Calculated properties

Formula & Space group & Case & Theory & Result \\
\hline
cubic Ba$_2$ZrTiO$_6$ & Fm-3m, #225 & - & HSE06 hybrid DFT & calculated smallest direct gap 3.920 eV \\
SnBiSbTe$_4$ & - & atomically thin sheet & DFT (PBE) & calculated band gap 0.7 eV \\